Simulation summary

crystal, case, method, remark, ¹¹⁵In quadrupolar coupling constant C_Q [MHz], asymmetry ηQ of the quadrupole coupling tensor
amorphous In-Ga-Zn oxide (In:Ga:Zn = 4:1:1), "In atom (bonded to 6 O; 2.75 Å from the defect) at an O vacancy (charge +2; the missing O was bonded to 3 In; nearest metals In at 2.3 Å, In at 2.5 Å, In at 2.8 Å, In at 3.0 Å and In at 3.1 Å)", r²SCAN, "such values missed their lab check, which had only other elements; a learned potential made the glass", -443, 0.76